Simulation summary

When Sr2CdSe3 [Immm] is calculated with r2SCAN+D3(BJ) (remark: without LO-TO splitting), the highest zone-center phonon frequency is 172 cm-1.